Calculated properties

Compound  Space group  Case  Theory  Distance from the Ga atom to its nearest neighbour, Se (charge 0) [Å]  Displacement of the Ga atom from the lattice site (charge 0) [Å]
monoclinic As2Se3  C2/m  point defect Ga_As, 4i Wyckoff site, 6 Se neighbours, mean distance 2.68 Å  DD-RSH-CAM  2.53  0.05